Simulation summary

r²SCAN+rVV10 gives the reaction NH3 → NH2* + H* (dissociative adsorption) on adsorbate-free Ru(0001) (1.01 nm² simulation cell) a Bader charge of reacting Ru (TS) of 0.10 e, a Bader charge of reacting N (TS) of -1.05 e and a Bader charge of reacting H (TS) of 0.12 e.